compound  space group  system  method  remark  result
Sb<sub>3</sub>SnTe<sub>6</sub>  Cm, No. 8  -  HISS  -  computed band gap 0.00 eV
BaMgPtGe2  I-4m2  (100) surface, 8.8 Å film  PBEsol  -  electronic density of states near the Fermi level (within about 0.2 eV) 0.507 states/eV per atom
La2PdRh  Pm  -  GAM  doubtful: it relaxed to a cell whose proportions differ from the given one's by over 8%  volume 26.0 Å³/atom
ordered PbSe<sub>0.75</sub>Te<sub>0.25</sub>  Imm2, No. 44  -  HSE06  -  computed minimum direct band gap 0.435 eV
LaNiRhSn<sub>2</sub>  P4/nmm, No. 129  -  HSE06  -  computed band gap 0.00 eV
(001) Li<sub>2</sub>O surface  Pnma, No. 62  14.6 Å thick film  rev-vdW-DF2  doubtful: it includes the strain energy of another functional's geometry  surface energy 0.79 J/m^2
Ba3In4Ge2  C2/m  (010) surface, 7.1 Å film  PBEsol  -  computed band gap 0.00 eV
(100) CuNb<sub>2</sub>Si<sub>2</sub> surface  Immm, No. 71  7.3 Å thick film  HSE06  -  computed band gap 0.00 eV